| Formula | System | Functional | Length of the breaking O-H bond in the transition state [Å] | Imaginary frequency of the transition state (magnitude, rigid slab) [cm-1] | Total net Bader charge of the adsorbed species in the TS geometry [e] | ΔE_ZPE‡ for the forward reaction [eV] |
|---|---|---|---|---|---|---|
| CH3CH2OH* → CH3CH2O* + H* on Ru(0001) precovered with 2.0 CH2CHCHCH2/nm² | 1.02 nm² surface supercell | rev-vdW-DF2 | 1.42 | 1093 | -0.41 | -0.23 |